Simulation summary

the transition state of the gas-phase ligand exchange Ru(Me-amd)2(CO)2 + BCl3 → Ru(Me-amd)Cl(CO)2 + BCl2N(C(CH3)(NCH3))(CH3), singlet path, step 1 of 2; Me-amd: N,N'-dimethylacetamidinate; ωB97X-D3(BJ); B–N distance (bond formed in the reaction): 1.54 Å; Mayer bond order of the new B–N bond made by the reaction: 0.89
product complex of the gas-phase ligand exchange Nb((CH3)3CN)(N(CH3)2)3 + BCl3 → Nb((CH3)3CN)(N(CH3)2)2Cl + BCl2N(CH3)2, singlet state; ωB97X-D3(BJ); B–N distance (bond formed in the reaction): 1.57 Å; Mayer bond order of the new B–N bond made by the reaction: 0.83